Calculated properties

## cubic ordered Zr$_{0.5}$Ti$_{0.5}$ (#221)
PBE results
remark: without LO-TO splitting
top optical phonon: 194 cm⁻¹